Within DFT (r2SCAN), Ca₈N₄Se in F4̄3m (remark: signs depend on the cell's orientation) is found to have a piezoelectric coefficient d14 of -24.8 pC/N.
Y₄MnOS₆ in P6₃mc was studied in r2SCAN and HSE06 (remark: signs depend on the cell's orientation), where its piezoelectric coefficient d15 equals -22.2 pC/N, its piezoelectric coefficient d31 equals 0.1 pC/N and its piezoelectric coefficient d33 equals -1.5 pC/N.
Within r2SCAN+U and HSE06, GaWMoO6 in Pc (remark: signs depend on the cell's orientation) is found to have a piezoelectric coefficient d31 of 0.3 pC/N, a piezoelectric coefficient d32 of 0.5 pC/N, a piezoelectric coefficient d33 of -0.6 pC/N and a piezoelectric coefficient d35 of -1.5 pC/N.
SrLaAsS in R3m was studied in r2SCAN+rVV10 and r2SCAN (remark: signs depend on the cell's orientation), where its piezoelectric coefficient d15 equals -3.1 pC/N, its piezoelectric coefficient d22 equals 1.5 pC/N, its piezoelectric coefficient d31 equals 0.2 pC/N and its piezoelectric coefficient d33 equals -0.3 pC/N.
Within DFT (r2SCAN), Bi₂O₂(SO₃) in P1 (remark: signs depend on the cell's orientation) is found to have a piezoelectric coefficient d31 of -2.9 pC/N, a piezoelectric coefficient d32 of 17.2 pC/N, a piezoelectric coefficient d33 of -22.8 pC/N, a piezoelectric coefficient d34 of 19.8 pC/N, a piezoelectric coefficient d35 of -12.7 pC/N and a piezoelectric coefficient d36 of 3.4 pC/N.
Sr₃Mo₂N₆ in Imm2 was studied in DFT (r2SCAN) (remark: signs depend on the cell's orientation), where its piezoelectric coefficient d15 equals 12.1 pC/N, its piezoelectric coefficient d24 equals 5.0 pC/N, its piezoelectric coefficient d31 equals -65.3 pC/N, its piezoelectric coefficient d32 equals -57.4 pC/N and its piezoelectric coefficient d33 equals 214 pC/N.
Within DFT (r2SCAN), Dy₃CuGeS₇ in P6₃ (remark: signs depend on the cell's orientation) is found to have a piezoelectric coefficient d14 of 1.8 pC/N, a piezoelectric coefficient d15 of 6.5 pC/N, a piezoelectric coefficient d31 of 22.6 pC/N and a piezoelectric coefficient d33 of -65.2 pC/N.
Within r2SCAN+U and HSE06, NiMnP₂O₇ in C2 (remark: signs depend on the cell's orientation) is found to have a piezoelectric coefficient d34 of -5.9 pC/N and a piezoelectric coefficient d36 of -15.8 pC/N.
LaYS2F2 in P4mm was studied in DFT (r2SCAN) (remark: signs depend on the cell's orientation), where its piezoelectric coefficient d15 equals 2.9 pC/N, its piezoelectric coefficient d31 equals 1.3 pC/N and its piezoelectric coefficient d33 equals -1.2 pC/N.
CuGe₂P₃ in Cc was studied in DFT (r2SCAN) (remark: signs depend on the cell's orientation), where its piezoelectric coefficient d31 equals 0.5 pC/N, its piezoelectric coefficient d32 equals 0.8 pC/N, its piezoelectric coefficient d33 equals -2.0 pC/N and its piezoelectric coefficient d35 equals 0.8 pC/N.
Within r2SCAN+rVV10 and r2SCAN, ZnIn2S4 in R3m (remark: signs depend on the cell's orientation) is found to have a piezoelectric coefficient d15 of 4.5 pC/N, a piezoelectric coefficient d22 of -1.1 pC/N, a piezoelectric coefficient d31 of -1.1 pC/N and a piezoelectric coefficient d33 of 17.7 pC/N.
Dy₃CuSiS₇ in P6₃ was studied in DFT (r2SCAN) (remark: signs depend on the cell's orientation), where its piezoelectric coefficient d14 equals -1.9 pC/N, its piezoelectric coefficient d15 equals -7.1 pC/N, its piezoelectric coefficient d31 equals -11.6 pC/N and its piezoelectric coefficient d33 equals 29.7 pC/N.
Within DFT (r2SCAN), orthorhombic MgSiN2 in Pna21 (remark: signs depend on the cell's orientation) is found to have a piezoelectric coefficient d15 of -4.6 pC/N, a piezoelectric coefficient d24 of -2.3 pC/N, a piezoelectric coefficient d31 of -1.2 pC/N, a piezoelectric coefficient d32 of -4.0 pC/N and a piezoelectric coefficient d33 of 5.9 pC/N.
Within r2SCAN+U and HSE06, Sc2HfVO6 in R3 (remark: signs depend on the cell's orientation) is found to have a piezoelectric coefficient d11 of 1.1 pC/N, a piezoelectric coefficient d14 of 1.8 pC/N, a piezoelectric coefficient d15 of -2.0 pC/N, a piezoelectric coefficient d22 of -0.4 pC/N, a piezoelectric coefficient d31 of -0.5 pC/N and a piezoelectric coefficient d33 of 1.0 pC/N.
Within r2SCAN+U and HSE06, NiIrSbO₆ in P4₂nm (remark: signs depend on the cell's orientation) is found to have a piezoelectric coefficient d15 of -1.4 pC/N, a piezoelectric coefficient d31 of -0.2 pC/N and a piezoelectric coefficient d33 of 0.5 pC/N.
Within r2SCAN+U and HSE06, MgSc₂VO₆ in P1 (remark: signs depend on the cell's orientation) is found to have a piezoelectric coefficient d31 of 1.1 pC/N, a piezoelectric coefficient d32 of 0.2 pC/N, a piezoelectric coefficient d33 of 5.6 pC/N, a piezoelectric coefficient d34 of -2.3 pC/N, a piezoelectric coefficient d35 of -4.4 pC/N and a piezoelectric coefficient d36 of -3.7 pC/N.
Within DFT (r2SCAN), ZnS in P3m1 (remark: signs depend on the cell's orientation) is found to have a piezoelectric coefficient d15 of -3.0 pC/N, a piezoelectric coefficient d22 of 0.0 pC/N, a piezoelectric coefficient d31 of -0.9 pC/N and a piezoelectric coefficient d33 of 1.6 pC/N.
CaFe₂Si₄O₁₂ in C2 was studied in r2SCAN+U and HSE06 (remark: signs depend on the cell's orientation), where its piezoelectric coefficient d34 equals -1.1 pC/N and its piezoelectric coefficient d36 equals 2.1 pC/N.
Within DFT (r2SCAN), K₂ZnP₄O₁₂ in Cc (remark: signs depend on the cell's orientation) is found to have a piezoelectric coefficient d11 of -0.9 pC/N, a piezoelectric coefficient d12 of 0.6 pC/N, a piezoelectric coefficient d13 of 2.1 pC/N, a piezoelectric coefficient d15 of -0.2 pC/N, a piezoelectric coefficient d24 of 3.0 pC/N and a piezoelectric coefficient d26 of -5.1 pC/N.
Within DFT (r2SCAN), GeSi7O16 in P3121 (remark: signs depend on the cell's orientation) is found to have a piezoelectric coefficient d11 of 2.8 pC/N and a piezoelectric coefficient d14 of -0.3 pC/N.
Within r2SCAN+rVV10 and r2SCAN, AlSb (remark: signs depend on the cell's orientation) is found to have a piezoelectric coefficient d14 of -2.2 pC/N. Measurements on it find a piezoelectric coefficient d14 of 1.64 pC/N.
Within r2SCAN+rVV10 and r2SCAN, Ca4P2Te in I-42d (remark: signs depend on the cell's orientation) is found to have a piezoelectric coefficient d14 of 11.7 pC/N and a piezoelectric coefficient d36 of 13.0 pC/N.
Within DFT (r2SCAN), MgZn₃Se₄ in I4̄2m (remark: signs depend on the cell's orientation) is found to have a piezoelectric coefficient d14 of -1.9 pC/N and a piezoelectric coefficient d36 of -1.8 pC/N.
Within r2SCAN+U and HSE06, NiFeV₄O₁₂ in C2 (remark: signs depend on the cell's orientation) is found to have a piezoelectric coefficient d34 of -7.3 pC/N and a piezoelectric coefficient d36 of 10.1 pC/N.